Crystal, Theory, Remark, n-type Schottky barrier height [eV], p-type Schottky barrier height [eV]
Ru2P/Cd2SeTe(110) interface, r²SCAN with HSE06 band edges, this method failed its lab check, 0.14, 0.96
"Ni3Si on Si(111), with segregated Hf", r²SCAN with HSE06 band edges, this method failed its lab check, 0.49, 0.63